DFT results

Crystal  Symmetry  System  Theory  Result
tetragonal MnPt  P4/mmm, no. 123  neutral vacant manganese site  r2SCAN meta-GGA  change in total cell magnetization due to one vacancy 4.92 μ_B
Mg2SnGeN4  Pmn21  interstitial Pd  r2SCAN, against HSE06's band edges  donor ionization energy 1.10 eV; depth ΔE of the deepest defect level from the closer of E_c and E_v 1.10 eV